Calculated properties

At the PBEsol+SOC level, a (001)-oriented film of VMo (~12 Å thick ({100} of the parent cubic lattice)) shows a DOS within ~0.2 eV of EF of 1.271 states/eV per atom. At the HSE06 hybrid DFT level, the (100) surface of IrZn8 (I4/mmm) (4.1 Å film) shows a DOS within ~0.2 eV of EF of 0.294 states/eV per atom. At the DFT (PBEsol) level, a (010)-oriented film of Mg2CuNiGe2 (thickness ≈ 12 Å, indexed as {001} in the underlying tetragonal cell, Zn substituted for the outermost Mg) shows a DOS within ~0.2 eV of EF of 0.473 states/eV per atom. At the r2SCAN meta-GGA level, a (110) slab of Li2NiIn (F-43m, No. 216) (4.3 Å thick) shows a DOS within ~0.2 eV of EF of 0.440 states/eV per atom.